DFT results

rev-vdW-DF2 run on Si-terminated C49-TiSi₂(021) (lattice parameters a < c < b) covered with atomic titanium, slab cell with a surface area of 1.36 nm² (remark: not checked against measurements; the surface itself rearranges) finished: mean formation energy per adsorbate (5.2 per nm², against Ti(s)) = -0.19 eV